melt-quenched amorphous InGaZnO4 (quench rate 270 K/ps), Ga atom (bonded to 4 O; 2.89 Å from the defect) at an O vacancy holding one H (charge +1; as H on metal; the missing O was bonded to 2 In, 1 Ga and 1 Zn; nearest metals In at 2.0 Å, Zn at 2.2 Å, In at 2.8 Å, Ga at 3.3 Å and Ga at 3.5 Å)
functional: r2SCAN
remark: not checked against measurements; a learned potential made the glass; includes a lasting rearrangement of the glass; without the cell's charged background, about 0.2 eV higher per unit of positive charge; with the core hole its sign may differ
initial-state Ga 1s binding-energy shift (relative to its element's mean in the defect-free film): -0.12 eV
initial-state Ga 1s binding-energy shift (relative to the same atom without the defect): -0.22 eV